r2SCAN+rVV10 + harmonic transition-state theory on rescaled r2SCAN geometries and vibrations run on tetragonal Al2Cu [#140], I interstitial migration, iodine substitutes for and ejects a lattice aluminum atom during migration, along [001], where diffusion is fastest (remark: not checked against measurements; the small cell strains the interstitial, raising its energy; the small cell strains the saddle, raising its energy; the whole cell distorts at a saddle, so it may depend much on the cell's size; one saddle of the network is mostly a move of host atoms, with an assumed prefactor; most of the impurity would be trapped at vacancies, so a measured diffusivity would be lower) finished: log₁₀ D (D in m²/s) at 100 °C = -16.3, log₁₀ D (D in m²/s) at 400 °C = -12.3, log₁₀ D (D in m²/s) at 800 °C = -10.4, activation energy for diffusion from the Arrhenius slope at 400 °C = 0.66 eV, log₁₀ of the diffusivity prefactor in m²/s at 400 °C = -7.3
RPBE + harmonic transition-state theory on rescaled r2SCAN geometries and vibrations run on hexagonal AlTi2C [#194], B interstitial migration, direction of maximum diffusivity, which lies in the (001) plane (remark: not checked against measurements) finished: log₁₀ D (D in m²/s) at 100 °C = -19.3, log₁₀ D (D in m²/s) at 400 °C = -13.4, log₁₀ D (D in m²/s) at 800 °C = -10.7, activation energy for diffusion from the Arrhenius slope at 400 °C = 0.98 eV, log₁₀ of the diffusivity prefactor in m²/s at 400 °C = -6.1